cubic Be₄Se₃O in P4̄3m, -2% uniaxial strain along [110] / PET-OMat-S (machine-learned potential) / energy relative to the unstrained structure: 3.086 meV per atom / σ (uniaxial, tension positive): -3.427 GPa
trigonal YAgSeS in P3m1, +1% biaxial strain in the (0001) plane / r2SCAN / energy relative to the unstrained structure: 1.561 meV per atom / ⟨σ∥⟩ (tension positive): 1.004 GPa
monoclinic CdSnSiO₅ in C2/c, -1.6% uniaxial strain along [001] / PBEsol / energy relative to the unstrained structure: 1.663 meV per atom / σ (uniaxial, tension positive): -2.748 GPa
orthorhombic MoPt in Pmma, +1% uniaxial strain along [001], other dimensions held / PET-MAD-S 1.6 (machine-learned potential) / energy relative to the unstrained structure: 2.121 meV per atom / σ (uniaxial, tension positive): 4.444 GPa